{"compound": "YSi2NbO8", "space_group": "I-4", "system": "N replacing O (N_O) (site 1 of 2), on 1 of 16 sublattice sites", "method": "AM05", "remark": "doubtful: it includes the strain energy of another functional's geometry", "energy of substitution [eV]": 4.47}